Calculations on a Ga atom (neighbours O at 1.80, 1.82, 1.86 and 1.88 Å; nearest metal Ga at 2.75 Å; 4.09 Å from the defect) at interstitial H (charge 0; as H on metal; nearest metals Zn at 1.6 Å, Ga at 3.5 Å, Ga at 4.1 Å, Ga at 4.2 Å and In at 4.4 Å) in amorphous InGaZnO4 of low density (4.75 g/cm³) with HSE06 on r²SCAN geometries (remark: a learned potential made the glass; this form is never the stable one in HSE06) yield a net s spin on the atom (in its PAW sphere) of 0.000 electrons, a net p spin on the atom (in its PAW sphere) of 0.003 electrons and a net d spin on the atom (in its PAW sphere) of 0.003 electrons.